Simulation summary

At the LDA level, hexagonal diamond silicon (+2.25% [0001]/[1-100] shear strain) shows an E(ε) − E(0) of 1.514 meV/atom and a τ of 1.099 GPa. According to Stillinger-Weber (force field), 15R-zinc(II) sulfide (#160) (+1.5% [1-100]/[11-20] shear strain) has an E(ε) − E(0) of 0.314 meV/atom and a τ of 0.341 GPa. At the PET-MAD-S 1.6 (machine-learned potential) level, ordered Mg0.5Cd0.25Zn0.25O (#156) (biaxial ε∥ = -1.2%, (0001) plane) shows an E(ε) − E(0) of 1.981 meV/atom and a half-trace of the in-plane stress tensor (compression negative) of -2.098 GPa. At the MACE-MPA-0 (machine-learned potential) level, Cu2ZnSiS4 (Pmn21) (+1.5% uniaxial strain along [010]) shows an E(ε) − E(0) of 1.067 meV/atom and a uniaxial stress (+ tensile, − compressive) of 1.235 GPa. According to PBEsol, bismuth tetroxide (#15) (biaxial ε∥ = +3%, (001) plane) has an E(ε) − E(0) of 11.50 meV/atom and a half-trace of the in-plane stress tensor (compression negative) of 4.416 GPa. According to rVV10, C7H6ClNO4S (#2) (-1.5% strain along the [001] axis, no transverse cell relaxation) has an E(ε) − E(0) of 0.155 meV/atom and a uniaxial stress (+ tensile, − compressive) of -0.327 GPa. According to PET-OMat-S (machine-learned potential), CaMn2Sb2 (#164) (biaxial ε∥ = +3%, (0001) plane) (remark: not the ground state; doubtful: it relaxed to a cell whose proportions differ from the given one's by over 8%) has an E(ε) − E(0) of 10.04 meV/atom and a half-trace of the in-plane stress tensor (compression negative) of 1.990 GPa. At the PET-MAD-S 1.6 (machine-learned potential) level, ordered In0.625Al0.125Ga0.25P0.125As0.875 (#6) (biaxial ε∥ = -3%, (100) plane) shows an E(ε) − E(0) of 17.78 meV/atom and a half-trace of the in-plane stress tensor (compression negative) of -3.779 GPa. According to PBEsol, Hg2Mg5S4Se3 (#160) (biaxial ε∥ = +4.5%, (11-20) plane) has an E(ε) − E(0) of 24.02 meV/atom and a half-trace of the in-plane stress tensor (compression negative) of 3.529 GPa. According to MACE-MPA-0+D3(BJ) (machine-learned potential), a sheet of CdBr2 (+1% uniaxial strain in its plane, at right angles to a shortest lattice vector) has an E(ε) − E(0) of 0.309 meV/atom and an in-plane uniaxial stress (+ tensile, − compressive) of 0.211 N/m. According to PET-OMat-S (machine-learned potential), UTcC2 (#62) (+3% [001]/[100] shear strain) has an E(ε) − E(0) of 5.846 meV/atom and a τ of 5.176 GPa. At the r2SCAN+D3(BJ) level, ordered Hf0.6Ti0.4SSe (#8) (biaxial ε∥ = -3%, (010) plane) shows an E(ε) − E(0) of 12.62 meV/atom and a half-trace of the in-plane stress tensor (compression negative) of -3.133 GPa.